Computed values

Q: What does r2SCAN molecular dynamics give for one impact of a neutral 25 eV Ar atom on bare W(110) slab (θ = 0° from the surface normal, impact parameter b = 0.87 Å (W, top layer) and 0.84 Å (W, depth 2.1 Å), T_slab = 0 K, depth = 0 at the topmost host atom, negative above) (remark: one trajectory, not a mean)?
A: The projectile kinetic energy at 36.6 fs is 9.65 eV, the projectile kinetic energy at 45.7 fs is 10.79 eV, the projectile kinetic energy at 62.5 fs is 14.39 eV, the projectile kinetic energy at 77.8 fs is 15.20 eV, the projectile kinetic energy at 85.4 fs is 15.28 eV and the projectile kinetic energy at 100.5 fs is 15.28 eV.

Task: estimate the r2SCAN molecular dynamics result for one impact of a neutral 6.8 eV Xe atom on bare Pt(111) slab (incident angle 45° (0° = normal), undeflected path 0.94 Å from one Pt and 1.90 Å from a second, both in the top layer, sample at 0 K, depths referenced to the topmost host atom, negative outward) (remark: one trajectory, not a mean).
Answer: projectile kinetic energy at 108.8 fs 4.67 eV, projectile kinetic energy at 134.4 fs 3.92 eV, projectile kinetic energy at 189 fs 4.07 eV, projectile kinetic energy at 241.5 fs 4.26 eV, projectile kinetic energy at 293.5 fs 4.23 eV and projectile kinetic energy at 345.8 fs 4.17 eV